When GeO5PV (P-1, no. 2) is calculated with hybrid DFT (HSE06), the high-frequency dielectric constant is 3.67, the index of refraction is 1.91, the birefringence Δn is 0.088, the sub-gap reflectivity R is 0.098 and the αe is 11.2 Å³ per formula unit.
We ran DFT (r2SCAN) on Y4Al4O11 (P1) and found that its high-frequency dielectric constant is 4.64, its ionic dielectric constant ε_ion is 14.2, its index of refraction is 2.15, its birefringence Δn is 0.117, its sub-gap reflectivity R is 0.134 and its αe is 26.6 Å³ per formula unit.
When TiNbO4 (C2/m) is calculated with r2SCAN+U and HSE06, the high-frequency dielectric constant is 5.19, the ionic dielectric constant ε_ion is 14.7, the index of refraction is 2.28, the birefringence Δn is 0.230, the sub-gap reflectivity R is 0.152 and the αe is 11.0 Å³ per formula unit.
When Mg2CdZn2Te5 (I-4m2) is calculated with r2SCAN and r2SCAN+rVV10, the high-frequency dielectric constant is 6.47, the ionic dielectric constant ε_ion is 2.62, the index of refraction is 2.54, the birefringence Δn is 0.039, the sub-gap reflectivity R is 0.190 and the αe is 48.5 Å³ per formula unit.